ordered Zr₀.₂₅Ti₀.₇₅(20-21) (space group P6/mmm) by r2SCAN meta-GGA => surface energy γ 1.9 J/m²
V₂Mo₃H(118) (space group I-4m2) by r2SCAN meta-GGA => surface energy γ 2.9 J/m²
TiSi15C16 (space group P3m1), (01-13) surface by r2SCAN meta-GGA (remark: may be polar) => surface energy γ 3.2 J/m²
half-Heusler ZrRuTe(111) by r2SCAN meta-GGA (remark: may be polar) => surface energy γ 1.6 J/m²
Bi2Nb3Te5 (space group P1), (001) surface by r2SCAN+rVV10 => surface energy γ 0.2 J/m²
Tl₂Ru₂O₇(111) (space group Fd-3m) by r2SCAN meta-GGA => surface energy γ 1.0 J/m²
InSnBi(10-11) (space group P6₃/mmc) by r2SCAN+rVV10 => surface energy γ 0.5 J/m²
Na₂CaCrRe₂B₆P₁₂(001) (space group Cm), spin polarization neglected by r2SCAN meta-GGA => surface energy γ 0.9 J/m²
BaNbO₃(100) (space group P23) by r2SCAN meta-GGA => surface energy γ 0.7 J/m²
Ba₂NiTeO₆(221) (space group Fm-3m) by r2SCAN+U => surface energy γ 1.1 J/m²
ordered Ge₀.₇₅Si₀.₂₅O₂(20-21) (space group P3₂21) by r2SCAN meta-GGA => surface energy γ 1.4 J/m²
As₃Se₂(01-12) (space group R-3m) by r2SCAN+rVV10 => surface energy γ 0.1 J/m²
La₂MgSi₂S₂(0001) (space group R-3m) by GGA-PBEsol => surface energy γ 0.9 J/m²
Sn₄S₅(231) (space group I4/m) by r2SCAN+rVV10 => surface energy γ 0.3 J/m²
MgBeMn2Ga3AlMo3O16 (space group P3m1), (0001) surface by r2SCAN meta-GGA (remark: may be polar) => surface energy γ 1.2 J/m²
ZnIn₂Ga₂As₄Te(100) (space group P1) by r2SCAN+rVV10 => surface energy γ 0.8 J/m²
C15 ZrCr2 (space group Fd-3m), (111) surface, no spin by GGA-PBEsol => surface energy γ 3.0 J/m²
Na₆LaSb₃(01-15) (space group R-3m) by r2SCAN meta-GGA => surface energy γ 0.4 J/m²
Rh3SbS6 (space group R3), (0001) surface by r2SCAN meta-GGA => surface energy γ 0.5 J/m²
GdCr2SbO6 (space group Pc), (010) surface by r2SCAN meta-GGA => surface energy γ 1.0 J/m²
Fe7Ga4Al20 (space group Pm-3), (110) surface, no spin by GGA-PBEsol (remark: may be polar) => surface energy γ 1.7 J/m²
AgMgF₅(001) (space group Imma) by r2SCAN meta-GGA (remark: may be polar) => surface energy γ 0.3 J/m²
Ga2S (space group P63/mmc), (10-11) surface by r2SCAN+rVV10 => surface energy γ 0.4 J/m²
Ca₂Cu₉Zn₈(01-12) (space group R-3m) by r2SCAN meta-GGA => surface energy γ 1.3 J/m²